B4PAs2Sb (R3m), (11-20) surface, 3.4 Å film / HSE06 hybrid DFT (remark: doubtful: it includes the strain energy of another functional's geometry) / surface energy σ 1.03 J/m2
RuRh2(11-20) surface (P-3m1), 5.3 Å film / MS-PBEl (remark: doubtful: it includes the strain energy of another functional's geometry) / surface energy σ 2.91 J/m2
2H-Ag(10-11) surface, 6.6 Å film / r2SCAN meta-GGA / surface energy σ 0.98 J/m2; vs experiment: Ag (Fm-3m): mean surface energy 1.13 J/m² (solid-vapor)
Y4ScCu5(110) surface (P4/mmm), 7.2 Å film / HSE06 hybrid DFT (remark: doubtful: it includes the strain energy of another functional's geometry) / surface energy σ 1.20 J/m2
CaYS2(110) surface (P4/mmm), 8.3 Å film / GGA-PBEsol / surface energy σ 0.58 J/m2
Ag2HgGeS3Te(010) surface (Cm), 12.0 Å film / mBEEF (remark: doubtful: it includes the strain energy of another functional's geometry) / surface energy σ 0.16 J/m2
Nb4AuAlC2(11-20) surface (P-6m2), 6.2 Å film / HSE06 hybrid DFT (remark: doubtful: it includes the strain energy of another functional's geometry) / surface energy σ 2.60 J/m2
In2GaAl2Sb5(100) surface (I-4m2), 6.7 Å film / PBEsol+D3 (remark: doubtful: it includes the strain energy of another functional's geometry) / surface energy σ 0.72 J/m2
HgZn2S3 (Imm2), (100) surface, 7.8 Å film / DFT-LDA (remark: doubtful: it includes the strain energy of another functional's geometry) / surface energy σ 0.58 J/m2
KBrF6(11-20) surface (R-3m), 3.8 Å film / PET-OMAD-S+D3(BJ) (machine-learned potential) / surface energy σ 0.14 J/m2
Sc3AsSe2(010) surface (C2/m), 17.2 Å film / r2SCAN meta-GGA / surface energy σ 1.25 J/m2
SrAg2Zn2(100) surface (P4/nmm), 6.7 Å film / r2SCAN meta-GGA / surface energy σ 0.78 J/m2
Zr8Cu(100) surface (I4/mmm), 18.9 Å film / r2SCAN+SOC (remark: doubtful: it includes the strain energy of another functional's geometry) / surface energy σ 1.80 J/m2
CaMnF6(100) surface (C2/m), 11.7 Å film / HSEsol (remark: doubtful: it includes the strain energy of another functional's geometry) / surface energy σ 0.32 J/m2
PtGaGe(110) surface (F-43m), 10.5 Å film / r2SCAN+SOC / surface energy σ 1.09 J/m2
FePt4Ni3(100) surface (I4/mmm), 5.7 Å film / EAM (force field) / surface energy σ 2.52 J/m2
Ga4AlN3P2(100) surface (C2), 15.4 Å film / PET-OMat-S (machine-learned potential) / surface energy σ 1.74 J/m2
RhCuSe4(100) surface (P2/m), 14.4 Å film / HSE06 hybrid DFT (remark: doubtful: it includes the strain energy of another functional's geometry) / surface energy σ 0.50 J/m2
Sc2RuIn(110) surface (P4/mmm), 4.6 Å film / r2SCAN meta-GGA / surface energy σ 1.45 J/m2
Mg2Cd2S3Te(11-20) surface (P3m1), 8.4 Å film / PET-OMat-S (machine-learned potential) / surface energy σ 0.27 J/m2
Hf3Ge2(101) surface (P4/mbm), 8.1 Å film / GGA-PBEsol / surface energy σ 2.32 J/m2
Mn3Fe3Ni4(110) surface (P4/mmm), 5.2 Å film / r2SCAN meta-GGA (remark: doubtful: it includes the strain energy of another functional's geometry) / surface energy σ 1.48 J/m2
Rh5CoAl4 (P4/mmm), (110) surface, 6.3 Å film / PET-OMat-S (machine-learned potential) / surface energy σ 1.82 J/m2
Zr2CrZn (P4/mmm), (110) surface, 6.9 Å film / PET-OMat-S (machine-learned potential) / surface energy σ 1.61 J/m2